r²SCAN with HSE06 band edges run on GaAl3P4 (P-43m), S on P's site, an ordered alloy, in the growth that favours it most, with chemical potentials relative to the elements of -1.78 eV for S and -1.05 eV for P (remark: not checked against measurements) finished: E_f(q = +1, EF = E_VBM) = -1.02 eV, formation energy for EF in the middle of the band gap = 0.14 eV
r²SCAN with HSE06 band edges run on orthorhombic silicon carbodiimide nitride (Aea2, #41), boron interstitial (Bᵢ), with chemical potentials relative to the elements of -2.75 eV for B (remark: a lower state may be missing; the host itself is unstable; the chemical potentials are unsure; not checked against measurements) finished: E_f(q = +1, EF = E_VBM) = 2.25 eV
DFT-HSE06 run on ferroelectric lithium metatantalate, lithium-site rhodium (Rh_Li), with the pure elements as reservoirs (remark: a hybrid suits this metal reservoir poorly; not checked against measurements) finished: E_f(q = 0, EF = E_VBM) = 4.78 eV, E_f(q = -2, EF = E_VBM) = 14.04 eV
r²SCAN with HSE06 band edges run on YAG (Y3Al5O12) (Ia-3d), Fe on Y's site, in the growth that favours it most, with chemical potentials relative to the elements of -2.59 eV for Fe and -8.43 eV for Y (remark: not checked against measurements) finished: E_f(q = +1, EF = E_VBM) = 0.41 eV, E_f(q = 0, EF = E_VBM) = 1.37 eV, E_f(q = -1, EF = E_VBM) = 4.82 eV, E_f(q = -2, EF = E_VBM) = 10.78 eV, formation energy for EF in the middle of the band gap = 1.37 eV
r²SCAN with HSE06 band edges run on rhombohedral LaAlO3 (R-3c), interstitial W, in the growth that favours it most, with chemical potentials relative to the elements of 0 eV for W (remark: a lower state may be missing; an unsure finite-size correction; the guest may have taken a host atom's site; not checked against measurements) finished: E_f(q = +6, EF = E_VBM) = -6.64 eV, E_f(q = +5, EF = E_VBM) = -4.49 eV, formation energy for EF in the middle of the band gap = 8.81 eV
r²SCAN with HSE06 band edges run on ferroelectric lithium metaniobate (R3c, #161), niobium-site cadmium (Cd_Nb), in the growth that favours it most, with chemical potentials relative to the elements of -1.44 eV for Cd and -7.72 eV for Nb (remark: the defect may not keep this charge in a larger cell; not checked against measurements) finished: E_f(q = -4, EF = E_VBM) = 14.96 eV
r²SCAN with HSE06 band edges run on tetragonal zirconium(IV) silicate (I4₁/amd, #141), boron interstitial (Bᵢ), in the growth that favours it most, with chemical potentials relative to the elements of -0.16 eV for B (remark: a lower state may be missing; an unsure finite-size correction; not checked against measurements) finished: E_f(q = +3, EF = E_VBM) = -8.09 eV, formation energy for EF in the middle of the band gap = 1.58 eV
r²SCAN with HSE06 band edges run on zinc-blende ZnS, zinc-site tantalum (Ta_Zn), in the growth that favours it most, with chemical potentials relative to the elements of -0.25 eV for Ta and -0.12 eV for Zn (remark: an unsure finite-size correction; not checked against measurements) finished: E_f(q = +3, EF = E_VBM) = -1.49 eV
r²SCAN+rVV10 with HSE06 band edges run on monoclinic diarsenic triselenide (C2/m, #12), arsenic-site cadmium (Cd_As), on the 4i site with 6 Se neighbours at a mean 2.68 Å, in the growth that favours it most, with chemical potentials relative to the elements of -1.45 eV for Cd and -0.31 eV for As (remark: a lower state may be missing; not checked against measurements) finished: E_f(q = +1, EF = E_VBM) = 0.96 eV
r²SCAN with HSE06 band edges run on rhombohedral BaTiO3 (R3m), interstitial Co, in the growth that favours it most, with chemical potentials relative to the elements of 0 eV for Co (remark: a lower state may be missing; not checked against measurements) finished: E_f(q = +5, EF = E_VBM) = -4.20 eV, E_f(q = +4, EF = E_VBM) = -4.62 eV, E_f(q = +3, EF = E_VBM) = -3.84 eV, E_f(q = +2, EF = E_VBM) = -1.96 eV, E_f(q = +1, EF = E_VBM) = 0.93 eV, E_f(q = -1, EF = E_VBM) = 8.39 eV
DFT-HSE06 run on cubic scandium sesquioxide, scandium-site cobalt (Co_Sc), on the 8a site with 6 O neighbours at a mean 2.12 Å, with the pure elements as reservoirs (remark: a hybrid suits this metal reservoir poorly; not checked against measurements) finished: E_f(q = -1, EF = E_VBM) = 8.77 eV, E_f(q = -2, EF = E_VBM) = 14.28 eV
DFT-HSE06 run on stibnite diantimony trisulfide, antimony-site niobium (Nb_Sb), on the 4c site with 5 S neighbours at a mean 2.70 Å, with the pure elements as reservoirs (remark: a hybrid suits this metal reservoir poorly; not checked against measurements) finished: E_f(q = -4, EF = E_VBM) = 4.96 eV
DFT-HSE06 run on polar orthorhombic hafnium(IV) oxide (Pca2₁, #29), hafnium-site lithium (Li_Hf), with the pure elements as reservoirs (remark: a hybrid suits this metal reservoir poorly; not checked against measurements) finished: E_f(q = +3, EF = E_VBM) = 8.45 eV
r²SCAN with HSE06 band edges run on hafnium zirconate (P1̄, #2), tungsten interstitial (Wᵢ), an ordered alloy, in the growth that favours it most, with chemical potentials relative to the elements of 0 eV for W (remark: a lower state may be missing; not checked against measurements) finished: E_f(q = -1, EF = E_VBM) = 11.82 eV, E_f(q = -2, EF = E_VBM) = 16.50 eV
DFT-HSE06 run on t-zirconium(IV) oxide, zirconium-site yttrium (Y_Zr), with the pure elements as reservoirs (remark: a hybrid suits this metal reservoir poorly; not checked against measurements) finished: E_f(q = +1, EF = E_VBM) = 0.41 eV
r²SCAN with HSE06 band edges run on MgZn7Se8 (F-43m), Pb on Zn's site, an ordered alloy, on the 4b site with 4 Se neighbours at a mean 2.47 Å, in the growth that favours it most, with chemical potentials relative to the elements of 0 eV for Pb and -0.36 eV for Zn (remark: not checked against measurements) finished: E_f(q = +2, EF = E_VBM) = -0.04 eV, E_f(q = +1, EF = E_VBM) = 0.31 eV, E_f(q = 0, EF = E_VBM) = 1.29 eV, formation energy for EF in the middle of the band gap = 1.29 eV
r²SCAN+rVV10 with HSE06 band edges run on triclinic Ge₄SeS₃ (P1̄, #2), selenium-site carbon (C_Se), an ordered alloy, in the growth that favours it most, with chemical potentials relative to the elements of 0 eV for C and -0.48 eV for Se (remark: not checked against measurements) finished: E_f(q = -2, EF = E_VBM) = 4.23 eV, formation energy for EF in the middle of the band gap = 2.61 eV
r²SCAN with HSE06 band edges run on monoclinic scandium aluminum nitride (ScAl₇N₈) (Cm, #8), scandium-site boron (B_Sc), an ordered alloy, in the growth that favours it most, with chemical potentials relative to the elements of -1.72 eV for B and -3.33 eV for Sc (remark: the host itself is unstable; the chemical potentials are unsure; not checked against measurements) finished: E_f(q = +2, EF = E_VBM) = 0.02 eV
r²SCAN with HSE06 band edges run on cubic lanthanum sesquioxide (Ia3̄, #206), lanthanum-site carbon (C_La), on the 24d site with 6 O neighbours at a mean 2.45 Å, in the growth that favours it most, with chemical potentials relative to the elements of 0 eV for C and -4.7 eV for La (remark: a lower state may be missing; not checked against measurements) finished: E_f(q = +1, EF = E_VBM) = 0.27 eV, E_f(q = -1, EF = E_VBM) = 7.01 eV, formation energy for EF in the middle of the band gap = 2.73 eV
r²SCAN+rVV10 with HSE06 band edges run on cristobalite-like germanium(IV) selenide (I4̄2d, #122), silver interstitial (Agᵢ), with chemical potentials relative to the elements of 0 eV for Ag (remark: a lower state may be missing; not checked against measurements) finished: E_f(q = +1, EF = E_VBM) = -0.95 eV, E_f(q = -1, EF = E_VBM) = 2.64 eV, E_f(q = -2, EF = E_VBM) = 5.02 eV, formation energy for EF in the middle of the band gap = 0.23 eV
r²SCAN+rVV10 with HSE06 band edges run on paraguanajuatite (Bi2Se3), Ir atom occupying a Bi lattice site, at the chemical-potential limit giving the lowest formation energy, Δμ(Ir) = -0.17 eV, Δμ(Bi) = -0.29 eV (elemental references) (remark: not checked against measurements) finished: E_f(q = +1, EF = E_VBM) = 1.06 eV, E_f(q = 0, EF = E_VBM) = 1.13 eV, formation energy for EF in the middle of the band gap = 1.13 eV
r²SCAN with HSE06 band edges run on indium mononitride, indium-site barium (Ba_In), with chemical potentials relative to the elements of -2.6 eV for Ba and 0 eV for In (remark: an unsure finite-size correction; not converged with the cell's size; not checked against measurements) finished: E_f(q = 0, EF = E_VBM) = 4.00 eV, E_f(q = -1, EF = E_VBM) = 4.76 eV, formation energy for EF in the middle of the band gap = 4.00 eV
r²SCAN with HSE06 band edges run on monoclinic indium aluminum nitride (InAl₇N₈) (Cm, #8), indium-site iron (Fe_In), an ordered alloy, with chemical potentials relative to the elements of -0.11 eV for Fe and 0 eV for In (remark: not checked against measurements) finished: E_f(q = +2, EF = E_VBM) = -1.34 eV, E_f(q = +1, EF = E_VBM) = -0.98 eV, E_f(q = 0, EF = E_VBM) = -0.09 eV, E_f(q = -1, EF = E_VBM) = 3.60 eV, E_f(q = -2, EF = E_VBM) = 8.93 eV, formation energy for EF in the middle of the band gap = -0.09 eV
r²SCAN with HSE06 band edges run on magnesium aluminium oxide spinel, silicon interstitial (Siᵢ), in the growth that favours it most, with chemical potentials relative to the elements of 0 eV for Si (remark: a lower state may be missing; an unsure finite-size correction; not checked against measurements) finished: E_f(q = +3, EF = E_VBM) = -5.12 eV
r²SCAN with HSE06 band edges run on cubic ceric oxide, cerium-site rhodium (Rh_Ce), in the growth that favours it most, with chemical potentials relative to the elements of -0.41 eV for Rh and -8.7 eV for Ce (remark: an unsure finite-size correction; not checked against measurements) finished: E_f(q = +7, EF = E_VBM) = -4.00 eV
r²SCAN with HSE06 band edges run on PbZrO3 (Pbam), K on Zr's site, in the growth that favours it most, with chemical potentials relative to the elements of -2.17 eV for K and -9.04 eV for Zr (remark: not converged with the cell's size; not checked against measurements) finished: E_f(q = +3, EF = E_VBM) = 1.98 eV, E_f(q = +2, EF = E_VBM) = 2.93 eV, E_f(q = +1, EF = E_VBM) = 3.29 eV, E_f(q = -1, EF = E_VBM) = 4.92 eV, E_f(q = -3, EF = E_VBM) = 6.51 eV, formation energy for EF in the middle of the band gap = 0.72 eV
r²SCAN+rVV10 with HSE06 band edges + a hydrogenic model with r²SCAN's band mass run on monoclinic BiSbTe₃ (P2/m, #10), antimony-site beryllium (Be_Sb), an ordered alloy, in the growth that favours it most, with chemical potentials relative to the elements of -0.92 eV for Be and -0.33 eV for Sb (remark: an unsure finite-size correction; not checked against measurements) finished: E_f(q = 0, EF = E_VBM) = 1.03 eV
r²SCAN+rVV10 with HSE06 band edges run on tetragonal magnesium zinc selenide (MgZnSe₂) (P4̄m2, #115), zinc-site molybdenum (Mo_Zn), an ordered alloy, in the growth that favours it most, with chemical potentials relative to the elements of 0 eV for Mo and -0.53 eV for Zn (remark: not checked against measurements) finished: E_f(q = +2, EF = E_VBM) = -0.02 eV, E_f(q = +1, EF = E_VBM) = 1.03 eV, E_f(q = 0, EF = E_VBM) = 2.78 eV, E_f(q = -1, EF = E_VBM) = 5.41 eV, formation energy for EF in the middle of the band gap = 2.50 eV
r²SCAN+rVV10 with HSE06 band edges run on 2H-MoTe2 (P63/mmc), Co on Mo's site, in the growth that favours it most, with chemical potentials relative to the elements of 0 eV for Co and -0.3 eV for Mo (remark: a lower state may be missing; not checked against measurements) finished: E_f(q = -3, EF = E_VBM) = 5.40 eV
r²SCAN+rVV10 with HSE06 band edges run on wurtzite cadmium(II) selenide, iron interstitial (Feᵢ), in the growth that favours it most, with chemical potentials relative to the elements of 0 eV for Fe (remark: a lower state may be missing; not checked against measurements) finished: E_f(q = +2, EF = E_VBM) = -0.21 eV, E_f(q = +1, EF = E_VBM) = 0.81 eV, formation energy for EF in the middle of the band gap = 1.37 eV
r²SCAN+rVV10 with HSE06 band edges run on rhombohedral dibismuth tritelluride (R3̄m, #166), phosphorus interstitial (Pᵢ), in the growth that favours it most, with chemical potentials relative to the elements of 0 eV for P (remark: a lower state may be missing; the defect may not keep this charge in a larger cell; not checked against measurements) finished: E_f(q = -3, EF = E_VBM) = 5.13 eV
r²SCAN with HSE06 band edges run on rutile magnesium difluoride (P4₂/mnm, #136), nickel interstitial (Niᵢ), in the growth that favours it most, with chemical potentials relative to the elements of 0 eV for Ni (remark: a lower state may be missing; not checked against measurements) finished: E_f(q = +1, EF = E_VBM) = -1.36 eV, E_f(q = 0, EF = E_VBM) = 5.75 eV, E_f(q = -1, EF = E_VBM) = 14.66 eV, E_f(q = -2, EF = E_VBM) = 23.96 eV